First-principles data

Task: estimate the r2SCAN+rVV10, from the Fermi surface result for PbBi3 in R-3m.
Answer: mean plasma frequency 5.08 eV